Crystal & Symmetry & Case & Method & Remark & Bulk modulus [GPa] & experiment \\
\hline
W$_2$CrMn$_3$ & No. 166 & - & PET-OMat-S (machine-learned potential) & - & 247 & - \\
La4Au3Pb & Pmm2 & on the lattice of La4Au3Ge & PBEsol & - & 85 & - \\
TaIr$_5$ & No. 12 & on the lattice of TaPt5 & PBEsol & - & 276 & - \\
CsZnF$_3$ (cesium trifluorozincate) & No. 221 & - & MACE-MPA-0 (machine-learned potential) & - & 60 & - \\
PbB$_2$Se$_4$ & No. 97 & - & PBEsol & - & 46 & - \\
Pu2O2Te & P-3m1 & - & MACE-MPA-0 (machine-learned potential) & - & 91 & - \\
Pd2B & I4/mcm & on the lattice of Co2B & PBEsol & - & 929 & - \\
TaNbO & No. 99 & - & rVV10 & - & 218 & - \\
Na$_2$MgSnS$_4$ & No. 121 & - & PET-MAD-S 1.6+D3(BJ) (machine-learned potential) & - & 36 & - \\
KB$_6$ (potassium hexaboride) & No. 221 & - & r²SCAN & - & 140 & - \\
CaAgTeI & R-3m & - & PET-MAD-S 1.6+D3(BJ) (machine-learned potential) & - & 24 & - \\
Sr$_2$ZnO$_2$I$_2$ & No. 12 & - & PBEsol & - & 36 & - \\
NaCl-type neptunium phosphide & - & - & PBEsol & - & 102 & - \\
MgMn$_4$Se$_2$Te$_3$ & No. 119 & - & MACE-MPA-0 (machine-learned potential) & - & 41 & - \\
Ta$_2$Ru$_5$Co & No. 123 & - & PET-OMat-S (machine-learned potential) & - & 262 & - \\
NbMoRuCo & F-43m & - & PET-OMat-S (machine-learned potential) & - & 193 & - \\
Sc$_2$Sn$_2$O$_7$ & No. 227 & - & rigid-ion Morse (force field) & - & 157 & - \\
IrAsTe & No. 29 & - & PET-MAD-S 1.6 (machine-learned potential) & - & 134 & - \\
Cd$_3$Al$_2$O$_6$ & No. 160 & - & PBEsol & - & 140 & - \\
Ca$_4$N$_2$HBr & No. 166 & - & PBEsol+D3 & - & 61 & - \\
HfPdAu$_6$ & No. 12 & C2/m order with 83% unlike pairs & MACE-MPA-0 (machine-learned potential) & - & 147 & - \\
WPO$_4$F & No. 15 & - & PET-OMat-S (machine-learned potential) & - & 54 & - \\
Co$_8$TiMn$_3$Ga$_4$ & No. 221 & - & SevenNet-0 (machine-learned potential) & - & 163 & - \\
CsRbO2 & C2/c & - & SevenNet-l3i5 (machine-learned potential) & - & 25 & - \\
GaAlPSb & No. 156 & - & LDA & - & 66 & - \\
WMo$_6$ & No. 12 & - & EAM (force field) & - & 277 & - \\
face-centered cubic platinum & - & - & r²SCAN & - & 274 & bulk modulus = 277 GPa (isothermal) \\
La2Mn2O5 & Pbam & - & MACE-MPA-0 (machine-learned potential) & doubtful: it relaxed to a cell whose proportions differ from the given one's by over 8% & 71 & - \\
CeIrCoSi2 & I-4m2 & - & MACE-MPA-0 (machine-learned potential) & - & 144 & - \\
LiAgAlGaS$_4$ & No. 82 & - & PET-OMat-S (machine-learned potential) & - & 52 & - \\
Fe$_3$Pd$_3$Ni$_2$ & No. 47 & - & SevenNet-0 (machine-learned potential) & - & 116 & - \\
ordered In$_{0.6}$Al$_{0.4}$As & No. 12 & - & PET-OMat-S (machine-learned potential) & - & 63 & - \\